First-principles data

Within DFT (PBEsol), the band of the skeletal bend at CH bonded to two C and Ru (mixed with the C-C stretch of CH bonded to two C and Ru; the highest in wavenumber of 3 such; one mode per cell) at the reacting site after the step Ru(EtCp)2 → C14H17Ru* + H* (Ru(EtCp)2 dissociates at a C-H bond of an ethyl's CH3) on Ir(111)-(2×2)-O (fcc hollow, 1/4 ML) (1.0 nm² supercell) (remark: not checked against measurements; the product may have lower forms) is found to have an infrared intensity (per cell, field normal to the surface) of 0.4 km/mol.
Within PBEsol ΔSCF on r2SCAN+rVV10 geometries, a C atom (in C5H5; bonded to H and 2 C; C-C 1.42 Å) of the adsorbed product of the step MgCp2 → Mg(C5H5)* + C5H5* on bare Si(100) p(2×2) surface with tilted dimers (surface coverage 0.85 nm⁻²) (remark: its lab check passed, but had no case like this; the product may have lower forms; less sure, as electrons probably drifted into a level that the hole pulls down) is found to have a core-level C 1s binding energy (from the vacuum level of the adsorbate-free surface, calibrated to one measured line) of 289.32 eV.
An added B atom (bonded to 3 Si at 1.95 to 2.01 Å; 1.1 Å into the Si from the interface) at a Si dangling bond (backed by three Si, a centre of the Pb family) with B in place of the Si (charge -1; spin moment 1 μB; 1.1 Å into the Si from the interface) in a stack of SiO2 on Si(001) (model 3) was studied in hybrid DFT (HSE06) (remark: one small model of the interface), where its intrinsic-atomic-orbital (IAO) charge of B (ground state) equals -0.82 e.
Within ωB97M-V/C-PCM//B3LYP-D4, the aqueous cleavage of the Si-B bond of SiH2(OH)-BH3⁻ (a cluster model of boron-doped silicon) by OH⁻ with N(CH3)4⁺ (direct mechanism with no adduct intermediate, 3 additional explicit waters, preformed etchant complex at 1 mol/L) (remark: this method missed its lab check) is found to have a Gibbs energy barrier at 25 °C (largest rise from the reactants or any minimum reached first) of 147.2 kJ/mol and a log10 of the Eyring rate per bond in s⁻¹ (25 °C, 1 mol/L of preassociated etchant) of -13.0.
Within optB88-vdW//rev-vdW-DF2, Zr(cyclo[CCHCHCHCH])Cl3 adsorbed on Al-terminated D023-ZrAl3(110) (remark: the same calculation in rev-vdW-DF2 missed its lab check) is found to have a formation energy (against Zr(s), CH4(g), HCl(g) and H2(g)) of -1.48 eV.
A Ga atom (bonded to 4 O at 1.85 to 1.88 Å) (the lower in coupling of 2 such) in amorphous In-Ga mixed oxide with a molar In-to-Ga ratio of 1:2 (pristine, quenched model 3) was studied in DFT (r2SCAN) (remark: such values missed their lab check; a learned potential made the glass), where its quadrupole coupling C_Q of ⁷¹Ga equals -22.2 MHz and its field-gradient asymmetry η equals 0.51.
A Ga atom (bonded to 4 O; 3.30 Å from the defect) at an O vacancy with one H 2.9 Å away (charge -1; as H on metal; the missing O was bonded to 2 Ga and 1 Zn; the metals nearest to the vacant site are In at 2.1 Å, In at 2.1 Å, Zn at 2.2 Å, Zn at 3.3 Å and Ga at 3.4 Å) in a-InGaZnO (In:Ga:Zn = 2:1:2) was studied in DFT (r2SCAN) (remark: such values missed their lab check; a learned potential made the glass; it may ionize in a larger cell; metals trap two of the electrons, and in HSE06 such forms are almost never as stable as charge +1; includes a lasting rearrangement of the glass), where its quadrupole coupling C_Q of ⁷¹Ga equals -19.4 MHz and its field-gradient asymmetry η equals 0.28.
Li impurity in vanadium nitride V$_{2}$N in P$\bar{3}$1m (chemical potentials bounded by the elemental phases or spontaneous vacancy formation, competing compounds not considered) was studied in RPBE on r2SCAN geometries (remark: the same calculation in r2SCAN missed its lab check; this route is in doubt), where its equilibrium activation energy of diffusion by V vacancies, from its most stable site (V-rich) equals 4.89 eV and its equilibrium activation energy of diffusion by V vacancies, from its most stable site (N-rich) equals 3.62 eV.